First-principles data

| Formula | Symmetry | Theory | States at the Fermi level [per eV per atom] |
|---|---|---|---|
| Y-Pd-Pt-Al compound Y2Pd3PtAl2 | P3m1 | r²SCAN | 0.53 |
| Sr-Au-In-Ga compound Sr2Au3In4Ga | P-4m2 | r²SCAN | 0.42 |